First-principles data

We ran rev-vdW-DF2//r²SCAN+rVV10 on the etch step (*Si)2(*SiF)SiF → (*Si)2SiF2 + *Si (F moving from its neighbour; once the site has reacted with 1 F2) on clean Si(100) p(2×2) with asymmetric dimers (1.18 nm² surface cell) (remark: r2SCAN+rVV10 missed its lab check on barriers) and found that its forward activation energy is 1.76 eV and its barrier height for the reverse reaction is 0.35 eV.